Computed values

Q: What does r2SCAN ΔSCF on HSE06 geometries give for a Si atom (bonded to 1 H at 1.50 Å and 4 O at 1.65 to 1.78 Å; bonded to the added H; 5.1 Å into the amorphous SiO2 from the other interface) at interstitial H (charge -1; 6.0 Å into the amorphous SiO2 from the interface) in a stack of SiO2 on Si(111) (remark: atoms' shifts narrowly missed their lab check; one small model of the interface; the frozen core made Si's shifts 12% too large in test molecules)?
A: The Si 2p core-level shift relative to the same atom in the defect-free structure is -1.98 eV.